Q: What does r²SCAN+rVV10 give for the reaction Hf(C2H5)4* → Hf vacancy + Hf(C2H5)4(g) at a top Hf atom (originally bonded to 5 F and 1 O) on amorphous HfO2 with 6.7 F/nm² (1.19 nm² surface cell) (remark: not checked against measurements; a state may be metastable; one patch of a glass that a learned potential made; the surface is metastable, as it has a lower form)?
A: The energy required for desorption of the etch product is 3.08 eV.

Q: What does RPBE//r²SCAN+rVV10 give for the reaction Al(hfac)3* → Al vacancy + Al(hfac)3(g) at a top Al atom (originally bonded to 2 O and 2 F) on amorphous Al2O3 with 7.2 F per nm² (1.11 nm² cell) (remark: not checked against measurements; a state may be metastable; crowded by its periodic images; one patch of a glass that a learned potential made; the surface is metastable, as it has a lower form)?
A: The energy required for desorption of the etch product is -1.96 eV.

Task: estimate the ωB97M-V//r²SCAN+rVV10 result for the reaction AlCl* + 2 F* → Al vacancy + AlF2Cl(g) at a top Al atom (originally bonded to 5 F) on α-AlF3(01-12) at its fivefold site (1.92 nm² cell) (remark: not checked against measurements; a state may be metastable).
Answer: energy required for desorption of the etch product 4.71 eV

Q: What does HSE06-D3(BJ)//r²SCAN+rVV10 give for the reaction Zr(OCH3)4* → Zr vacancy + Zr(OCH3)4(g) at a top Zr atom (originally bonded to 6 F) on β-ZrF4(100) (1.54 nm² cell) (remark: not checked against measurements; a state may be metastable)?
A: The energy required for desorption of the etch product is 3.72 eV.